Q: What does transition-state theory on PBEsol with r2SCAN+rVV10's prefactor give for an isolated Bi atom adsorbed at the B-type ledge of Au(111) (triangular microfacet geometry) (remark: the same calculation in r2SCAN+rVV10 missed its lab check on barriers)?
A: The hop-over (roll-over) step-descent rate per path at 25 °C is 8.2 s⁻¹, the hop-over (roll-over) step-descent rate per path at 100 °C is 1600 s⁻¹, the hop-over (roll-over) step-descent rate per path at 250 °C is 640000 s⁻¹ and the hop-over (roll-over) step-descent rate per path at 400 °C is 1.8e+07 s⁻¹.

Task: estimate the transition-state theory on PBEsol result for a single Ti adatom at an A step (with a square microfacet) of Pd(111) (remark: the same calculation in r2SCAN+rVV10 missed its lab check on barriers; the adatom is metastable, as it's lower once it enters or rearranges the surface).
Answer: hop-over (roll-over) step-descent rate per path at 25 °C 2.9e-08 s⁻¹, hop-over (roll-over) step-descent rate per path at 100 °C 0.00032 s⁻¹, hop-over (roll-over) step-descent rate per path at 250 °C 13 s⁻¹ and hop-over (roll-over) step-descent rate per path at 400 °C 4500 s⁻¹

Q: What does transition-state theory on r2SCAN+rVV10 give for an isolated Cr atom adsorbed at the B-type ledge of Ir(111) (triangular microfacet geometry) (remark: this method missed its lab check on barriers; the search for paths was incomplete; a saddle lies slightly off the traced path)?
A: The hop-over (roll-over) step-descent rate per path at 25 °C is 150000 s⁻¹, the hop-over (roll-over) step-descent rate per path at 100 °C is 4.1e+06 s⁻¹, the hop-over (roll-over) step-descent rate per path at 250 °C is 1.8e+08 s⁻¹ and the hop-over (roll-over) step-descent rate per path at 400 °C is 1.4e+09 s⁻¹.